DFT results

Cu2CoSiS4 (0 0 1) surface [I-42m, no. 121], terminated by a half layer of Cu, with 2 S beneath by r2SCAN → vertical relaxation of surface copper (negative towards the centre of the slab) -1.04 Å
sodium monophosphide [P212121, no. 19], H_i, in the growth that favours it most by r2SCAN with HSE06 band edges → formation energy for E_F in the middle of the band gap 1.35 eV
terbium ruthenate pyrochlore, paired Ru-on-Tb and Tb-on-Ru antisites, charge: 0 by r2SCAN → formation energy of a pair of neighbouring anti-site defects 3.33 eV
C4H2Cl2N4O2 [C2/c, no. 15], v_H, site 8f at 0.1 0.07 0.01 by r2SCAN+rVV10 with HSE06 band edges → number of unpaired electrons in the +1 charge state 0.00, number of unpaired electrons in the 0 charge state 1, number of unpaired electrons in the -1 charge state 0.00
TlPt2Se3 [P-3m1, no. 164], I_Se by r2SCAN with HSE06 band edges (remark: further charges may be stable) → E_ZPL (hole capture, initial charge 0) 0.69 eV, lattice relaxation energy for hole capture by the 0 charge state 0.15 eV, mean energy of the phonons coupled to hole capture by a centre of charge 0 16 meV, Huang–Rhys factor (lower bound) for hole capture in the 0 charge state 9.4, classical activation energy for non-radiative capture of a hole by the defect with charge 0 0.47 eV, emission peak energy for radiative hole capture in charge state 0 0.54 eV
Ba4Mn3O10 [Cmce], (010) surface, ending in BaO over Mn by r2SCAN+U → vertical relaxation of surface barium (negative towards the centre of the slab) -0.10 Å, vertical relaxation of surface oxygen (negative towards the centre of the slab) -0.03 Å
Sr2Bi2S5 [P-3m1, no. 164] by r2SCAN+rVV10 → theoretical direct band gap with SOC 0.83 eV
4H-silicon carbide [P63mc, no. 186], Ni_i by r2SCAN with HSE06 band edges (remark: further charges may be stable) → 300 K emission peak width (FWHM) for capture of a CBM electron by the +1 charge state 0.39 eV
La3MnFeS7 (11-20) surface [P63, no. 173], La-terminated, with LaS2 beneath, from the bulk band edges by HSE06 → ionisation energy 4.5 eV
molybdenum disulfide [R3m, no. 160] by r2SCAN+rVV10 → geometric thickness of one layer (without vdW radii) 3.11 Å, strain ε of the layer when freed from the bulk 0.0 %, interlayer spacing in the crystal 6.19 Å, shortest distance between atoms in adjacent layers 3.59 Å
Zr5TaN6 (0 0 1) surface [C2/m, no. 12], terminated by a half layer of Zr, with 3 N beneath by r2SCAN → WF 3.6 eV
ZnAl2Se4 [I-4], (001) surface, ending in half a plane of Al over 2 Se by r2SCAN → averaged surface energy E_surf 0.78 J m⁻², energy of occupied surface states above the valence band maximum 1.89 eV, unoccupied surface-state position below the conduction band edge 0.19 eV, half the trace of the mean surface stress tensor (tensile positive) -0.4 N/m
DyMn2O5 [Pbam], (010) surface, ending in Dy over 2 O, from the bulk band edges by r2SCAN+U (remark: 4f levels left out) → EA 2.8 eV
TiW7 (1 1 0) surface [Im-3m, no. 229], TiW3-terminated, with 4 W beneath by r2SCAN → WF 4.8 eV
ScRhF6 [R-3, no. 148], Rh_i by HSE06 → E(3+/2+) - E_VBM 0.14 eV, E_CBM - E(3+/2+) 4.18 eV, E(2+/1+) - E_VBM 1.50 eV, E_CBM - E(2+/1+) 2.83 eV, E(1+/0) - E_VBM 3.02 eV, donor ionization energy (1+/0) 1.30 eV
Zn2GaO2N [Cmc21, no. 36], v_Ga by r2SCAN with HSE06 band edges → E(1+/1−) - E_VBM 1.89 eV, E_CBM - E(1+/1−) 0.74 eV
C2H10N2O6P2Zn2 [P21/c, no. 14], v_N by r2SCAN+rVV10 with HSE06 band edges → E(1+/1−) - E_VBM 3.67 eV, E_CBM - E(1+/1−) 3.42 eV
TaSiAs (1 0 1) surface [P4/nmm, no. 129], As-terminated, with Si beneath by r2SCAN → surface energy per unit area 1.9 J m⁻²
CaTi2F10 (0 0 1) surface [C2, no. 5], terminated by a half layer of F, with F and TiF beneath, from the bulk band edges by HSE06 → EA 5.1 eV
PbB4O7 [Pmn21], Nd on Pb's site, in the growth that favours it most by r2SCAN with HSE06 band edges (remark: further charges may be stable) → E_form at the VBM (q = +1) -3.04 eV, E_form at the VBM (q = 0) 1.92 eV
CsCl-type ThBi (1 0 0) surface, terminated by a half layer of Th, with Bi beneath by r2SCAN+rVV10 → local magnetic moment of the topmost Th atoms 0.38 μB
C12H10MgO5S [C2/c], (010) surface, ending in S over 2 O, from the bulk band edges by HSE06 → ionisation energy 6.2 eV
C7H6AgF3N4O3S (1 0 1) surface [P21, no. 4], H-terminated, with F (out of CNHF), CNH (out of CNHF) and 2 C beneath by r2SCAN+rVV10 → unoccupied surface-state position below the conduction band edge 0.63 eV, mean of the two principal surface stresses (tension positive) 0.2 N/m
double perovskite La2CoIrO6 (0 1 0) surface, terminated by 2 O, with La beneath by r2SCAN → local magnetic moment of the topmost Co atoms 2.54 μB, local magnetic moment of the topmost Ir atoms 0.37 μB
V2SiTe4 [P21/c, no. 14] by r2SCAN+rVV10 → χ (monolayer) 3.95 eV, geometric thickness of one layer (without vdW radii) 3.62 Å, strain ε of the layer when freed from the bulk 0.0 %, interlayer spacing in the crystal 7.13 Å, shortest distance between atoms in adjacent layers 3.96 Å
InMoO4 [P21/c, no. 14] by r2SCAN+U → ΔE_hull 26 meV/atom, crystallographic density D_x 6.33 g cm⁻³
gallium nitride, Ge_Ga–O_N pair by HSE06 (remark: shallow levels aren't counted) → highest stable q 2 e, min. stable charge state 0 e
indium niobate [C2/m, no. 12], Nb_In by r2SCAN with HSE06 band edges → E_ZPL (hole capture, initial charge +1) 3.66 eV, lattice relaxation energy for hole capture by the +1 charge state 0.61 eV, mean energy of the phonons coupled to hole capture by a centre of charge +1 84 meV, Huang–Rhys factor (lower bound) for hole capture in the +1 charge state 7.2, classical activation energy for non-radiative capture of a hole by the defect with charge +1 3.85 eV, emission peak energy for radiative hole capture in charge state +1 3.05 eV
InGaZnO4 [P2/m], Hf on In's site next to Sn on In's site, an ordered alloy by HSE06 → net spin moment at charge +2 0 μB
Cu2CdSnSe2S2 [C2, no. 5], v_Cd by r2SCAN with HSE06 band edges → acceptor ionization energy (0/1−) 0.12 eV, E_CBM - E(0/1−) 0.74 eV, E(1−/2−) - E_VBM 0.18 eV, E_CBM - E(1−/2−) 0.68 eV
CaV2O4 (0 0 1) surface [Fddd, no. 70], terminated by a half layer of Ca, with 2 O beneath, from the bulk band edges by r2SCAN+U → EA 2.6 eV
La6Ir2TeSe3 (1 1 -2) surface [C2/m, no. 12], La6Ir2TeSe3-terminated, with La6Ir2TeSe3 beneath by r2SCAN+rVV10 → surface energy per unit area 0.7 J m⁻²